When orthorhombic CuSrO₂ is calculated with GGA-PBEsol, the lowest ω_opt(Γ) (< 0 if imaginary) is 82.97 cm-1.
We ran MACE-MPA-0 (machine-learned potential) on MnLaSbO₆ (P312) (-3% isotropic strain within the (10-10) plane) and found that its lowest ω_opt(Γ) (< 0 if imaginary) is 100.1 cm-1.
We ran PET-MAD-S 1.6 (machine-learned potential) on V4Nb (R-3m) and found that its lowest ω_opt(Γ) (< 0 if imaginary) is 161.5 cm-1.
When Pt₂Hf (I4/mmm) is calculated with GGA-PBEsol, the lowest ω_opt(Γ) (< 0 if imaginary) is 89.97 cm-1.
We ran PET-OMat-S (machine-learned potential) on Hf2SnSiO8 (Cmm2) and found that its lowest ω_opt(Γ) (< 0 if imaginary) is 68.13 cm-1, its κl,avg (300 K) is 7.607 W m-1 K-1 and its orientation-averaged phonon thermal conductivity at 300 K for isotopically pure material is 7.652 W m-1 K-1.
When SnCdSe₂ (P4/mmm) is calculated with r²SCAN, the lowest ω_opt(Γ) (< 0 if imaginary) is 38.30 cm-1.
When NaYO₂ (R-3m) (at the lattice parameters of YCuO₂) is calculated with r²SCAN, the lowest ω_opt(Γ) (< 0 if imaginary) is -194.2 cm-1, the mean electronic dielectric constant ε∞ is 3.517, the n∞ (orientational average) is 1.875 and the birefringence n∥ − n⊥ relative to the optic axis is -0.275.
When CdSe (P4₂/mnm) (+3.6% [110]/[001] shear strain) is calculated with r²SCAN, the lowest ω_opt(Γ) (< 0 if imaginary) is 11.47 cm-1.
We ran r²SCAN on RhAg₂CsF₆ (R-3) (uniaxial strain ε = +0.8% along [11-20]) and found that its lowest ω_opt(Γ) (< 0 if imaginary) is 40.92 cm-1, its mean electronic dielectric constant ε∞ is 2.906 and its n∞ (orientational average) is 1.705.
We ran r²SCAN on CdZn4S3Se2 (R3m) and found that its lowest ω_opt(Γ) (< 0 if imaginary) is 32.41 cm-1 and its basal-plane (⊥ c) lattice thermal conductivity at T = 300 K is 7.437 W m-1 K-1.
When Zn₂CuRu (Fm-3m) is calculated with PET-MAD-S 1.6 (machine-learned potential), the lowest ω_opt(Γ) (< 0 if imaginary) is 160.4 cm-1.
We ran GGA-PBEsol on Ir₂Zr (Cmmm) (at the lattice parameters of TiIr₂) and found that its lowest ω_opt(Γ) (< 0 if imaginary) is 118.0 cm-1.
When Ti₂CO (I4₁/amd) is calculated with GGA-PBEsol, the lowest ω_opt(Γ) (< 0 if imaginary) is 230.3 cm-1, the 300 K lattice-scattering resistivity in the basal plane is 13.70 μΩ-cm, the c-axis electron-phonon resistivity at 300 K is 54.87 μΩ-cm, the dimensionless electron–phonon coupling λel-ph is 0.597 and the 300 K electron mean free path is 5.376 nm.
We ran DFT-LDA on AsSeCl (C2/m) and found that its lowest ω_opt(Γ) (< 0 if imaginary) is 68.78 cm-1.
When spinel Mg₂GeO₄ (P = 9 GPa) is calculated with rigid-ion Morse (force field), the lowest ω_opt(Γ) (< 0 if imaginary) is 205.1 cm-1.
When AlNiRuMn (F-43m) (uniaxial strain ε = +2.25% along [001]) is calculated with HSE, the lowest ω_opt(Γ) (< 0 if imaginary) is 194.4 cm-1.
When RuLaSrBaO₆ (R3) (uniaxial strain ε = +3% along [11-20]) is calculated with MACE-MPA-0 (machine-learned potential) (remark: not the ground state), the lowest ω_opt(Γ) (< 0 if imaginary) is 64.03 cm-1.
We ran HSE on Al₂RhNi (R3m) and found that its lowest ω_opt(Γ) (< 0 if imaginary) is 84.54 cm-1.
We ran GGA-PBEsol on CrYSi (P4/nmm) (remark: not the ground state; doubtful) and found that its lowest ω_opt(Γ) (< 0 if imaginary) is -71.34 cm-1.
When Cu₂Ni₃Y (P6/mmm) (+1.5% isotropic strain within the (0001) plane) is calculated with GGA-PBEsol, the lowest ω_opt(Γ) (< 0 if imaginary) is 64.70 cm-1.
We ran HSE on AlRh₂Si₂ (P-3m1) (at the lattice parameters of Ni₂AlSi₂) and found that its lowest ω_opt(Γ) (< 0 if imaginary) is 200.7 cm-1.
When VInO₄ (Cmcm) (-0.75% isotropic strain within the (100) plane) is calculated with r²SCAN, the lowest ω_opt(Γ) (< 0 if imaginary) is 106.9 cm-1, the mean electronic dielectric constant ε∞ is 3.881 and the n∞ (orientational average) is 1.970.
We ran HSE on PdCaBa (P2₁/m) and found that its lowest ω_opt(Γ) (< 0 if imaginary) is 57.18 cm-1.
We ran GGA-PBEsol on Al₄Cu₂Ag (Cmmm) and found that its lowest ω_opt(Γ) (< 0 if imaginary) is 56.86 cm-1.